{"formula": "tetragonal C3HfTi2", "sg": "I4/mmm", "case": "point defect V_{Hf}[0], supercell size: 30 atoms", "xc": "r²SCAN", "mean outward shift of the defect site's first shell of neighbours [Å]": 0.061, "largest shift of a host atom [Å]": 0.073}
{"formula": "Zr5In", "sg": "Cmmm", "case": "(100) surface, 8.8 Å film", "xc": "vdW-DF", "density of states within about 0.2 eV of the Fermi level [states/eV per atom]": 1.414}
{"formula": "hexagonal Ni2SrZn3", "sg": "P6/mmm", "xc": "PET-OMat-S (machine-learned potential)", "bulk modulus [GPa]": 78}
{"formula": "monoclinic As3Ga5In2P4", "sg": "Cm", "case": "point defect V_{In}[0] (site 1 of 2), 28-atom cell, chemical potentials of the pure elements", "xc": "vdW-DF3-opt1", "remark": "doubtful: it includes the strain energy of another functional's geometry", "defect formation energy [eV]": 3.22}
{"formula": "trigonal PdPtSb2", "sg": "P-3m1", "xc": "r²SCAN", "density of states within about 0.4 eV of the Fermi level [states/eV per atom]": 0.485}
{"formula": "hexagonal lanthanum oxide", "sg": "P-3m1", "case": "vanadium on the La site, sublattice concentration 1/18", "xc": "GGA-PBEsol", "substitution energy [eV]": 4.18}
{"formula": "tetragonal In3Pd12Sn", "sg": "P4/mmm", "case": "point defect Pb_{In} (site 1 of 2), sublattice concentration 1/6", "xc": "r²SCAN", "lattice constant a [Å]": 4.012, "lattice constant c [Å]": 16.01, "mean distance from the doped site to its 12 nearest neighbours [Å]": 2.856, "change in volume per atom [%]": 0.681}
{"formula": "monoclinic Ge4La3Pd4", "sg": "C2/m", "xc": "HSE", "density of states within about 0.4 eV of the Fermi level [states/eV per atom]": 0.498}
{"formula": "CuBiO3", "sg": "P21/c", "xc": "HSE", "shortest distance between two atoms [Å]": 1.792}
{"formula": "monoclinic Ca2LaO6Ta (010)", "sg": "C2/m", "case": "11.7 Å thin film", "xc": "SevenNet-0 (machine-learned potential)", "surface energy [J/m2]": 0.78}
{"formula": "triclinic Ge2P4RuSn2", "sg": "P1", "xc": "WC", "remark": "doubtful: it includes the strain energy of another functional's geometry", "energy of mixing from Ge4RuP4 and Sn4RuP4 in the P1 structure [meV/atom]": 31.25}
{"formula": "monoclinic NiP3W2 (100)", "sg": "C2/m", "case": "12.1 Å thin film", "xc": "GGA-PBEsol", "surface energy [J/m2]": 2.10}
{"formula": "tetragonal CaFeSn3", "sg": "I4mm", "case": "point defect V_{Fe}[0], supercell size: 25 atoms", "xc": "PBEsol+DMFT", "largest lasting moment of a d shell in the paramagnet [μB]": 1.047, "largest instantaneous moment of a d shell [μB]": 1.986}
{"formula": "rhombohedral ordered YTe0.5S0.5", "sg": "R3m", "xc": "HSEsol", "remark": "doubtful: the average over energy may be far from the value at the Fermi level itself, and can even change the other way", "density of states within about 0.4 eV of the Fermi level [states/eV per atom]": 0.243}
{"formula": "orthorhombic N6NbTi3Zr2", "sg": "Pmm2", "case": "point defect V_{Zr}[0] (site 2 of 2), supercell size: 48 atoms", "xc": "mBEEF", "density of states within about 0.4 eV of the Fermi level [states/eV per atom]": 0.389}
{"formula": "InAl4P5", "sg": "I-4", "case": "(100) surface, 4.4 Å film", "xc": "r2SCAN+D3(BJ)-ATM", "electron affinity [eV]": 4.79}
{"formula": "orthorhombic As2NiRb2 (100)", "sg": "Cmcm", "case": "13.5 Å thin film", "xc": "HISS", "calculated band gap [eV]": 0.91}
{"formula": "hexagonal AlLuPd (10-10)", "sg": "P-62m", "case": "18.6 Å thin film", "xc": "r2SCAN+rVV10", "surface energy [J/m2]": 1.90}
{"formula": "tetragonal Cu2RhSc", "sg": "P4/mmm", "case": "point defect Ru_{Rh}, sublattice concentration 1/8", "xc": "r²SCAN", "substitution energy [eV]": 0.85}
{"formula": "triclinic Ba3GaZn3", "sg": "P-1", "case": "point defect K_{Ba} (7-fold site), sublattice concentration 1/12", "xc": "HSE", "remark": "doubtful: it relaxed to a cell whose proportions differ from the given one's by over 8%", "density of states within about 0.4 eV of the Fermi level [states/eV per atom]": 0.667}
{"formula": "tetragonal Co4FeNiRu4", "sg": "P4/m", "xc": "GGA-PBEsol", "remark": "doubtful", "net moment [μB/atom]": 0.84}
{"formula": "orthorhombic ordered CaPb2Se1.5S1.5", "sg": "Pmmm", "xc": "HSE", "density [g/cm³]": 6.348, "mean distance to the nearest neighbour [Å]": 2.965, "lattice constant a [Å]": 4.230, "lattice constant b [Å]": 6.018, "lattice constant c [Å]": 12.76, "mean distance from S to its 6 nearest neighbours [Å]": 3.004}
{"formula": "tetragonal Ga4Ge3Sr2Zn", "sg": "P-4m2", "case": "point defect V_{Ge}[0] (4-fold site), supercell size: 40 atoms", "xc": "GGA-PBEsol", "density of states within about 0.4 eV of the Fermi level [states/eV per atom]": 0.302}
{"formula": "trigonal Al2Si2Tb", "sg": "P-3m1", "xc": "HSE", "remark": "doubtful: the run may have ended in a false, metastable or unconverged electronic or spin state", "density of states within about 0.2 eV of the Fermi level [states/eV per atom]": 0.768, "spin polarisation near the Fermi level [%]": -74.34, "largest spin moment on one atom [μB]": 5.855}